{"compound": "SO₂ (sulfurous anhydride)", "space_group": "Aea2", "system": "pressure: 3 GPa", "method": "HSE06+BSE", "lowest direct exciton binding energy [eV]": 2.987, "energy of the lowest optically active exciton [eV]": 1.901}
{"compound": "ZrSnO4", "space_group": "C2/c", "method": "HSE06+BSE", "lowest direct exciton binding energy [eV]": 0.408, "energy of the lowest optically active exciton [eV]": 4.838, "n(589 nm) with excitonic effects": 2.240}